Simulation summary

Calculations on Cu6ZnGe (P-6m2) with r²SCAN+rVV10 yield a compression modulus of 155 GPa.

Calculations on the (211) surface of Sr2MnZrO6 (Fm-3m) with r²SCAN+U yield an E_ads(OH) of -0.28 eV.

Calculations on a neutral O vacancy in La2AlCrO6 (P21/c) with DFT (r2SCAN) yield a net magnetic moment of the vacancy supercell relative to the pristine supercell of 0.00 μB.

With r²SCAN, harmonic, we obtain for La2WN3 (Immm) a softest optical mode frequency at the Γ point (r2SCAN, negative for an unstable mode) of 108 cm-1, a maximum Γ-point phonon frequency ω_max (r²SCAN, no non-analytic term correction) of 626 cm-1, a r2SCAN frequency of the softest cell-doubling mode (imaginary shown as negative) of 19 cm-1, a wavenumber of the largest imaginary mode at the r²SCAN level (written as negative, 0 if absent) of 0 cm-1, a maximum phonon wavenumber at the r2SCAN level of 779 cm-1 and a mean vibrational frequency from the r²SCAN functional of 275 cm-1.